First-principles data

| formula | space group | method | r2SCAN-BTE κ_l ∥ a at 300 K [W m-1 K-1] | κ_ph(300 K) parallel to b from the Peierls–Boltzmann equation at the r²SCAN level [W m-1 K-1] | c-axis lattice thermal conductivity at 300 K from the Boltzmann transport equation with r2SCAN [W m-1 K-1] | thermal-conductivity-weighted median phonon mean free path at 300 K from r2SCAN BTE calculations [nm] | lattice contribution to the thermal conductivity at 300 K (directional average, single isotope per element, r2SCAN + BTE) [W m-1 K-1] | four-phonon scattering fraction for heat-carrying modes at 300 K from the Boltzmann transport equation with r2SCAN [%] |
|---|---|---|---|---|---|---|---|---|
| Ca2TeSe | R3m | r2SCAN+rVV10 | 2.77 | 2.77 | 1.66 | 12.4 | 2.43 | 13.7 |